DFT results

Zr3TiO8 (P-43m) (+0.8% biaxial strain in the (001) plane) was studied in r²SCAN, where its strain-induced change in total energy equals 1.847 meV per atom and its avg. in-plane stress (+ = tension) equals 3.349 GPa. Within MACE-MPA-0 (machine-learned potential), Sr4SnTe5 (I4/mmm) (+0.75% uniaxial strain along [001]) is found to have a strain-induced change in total energy of 0.523 meV per atom and an axial stress under uniaxial loading (tensile positive) of 0.597 GPa.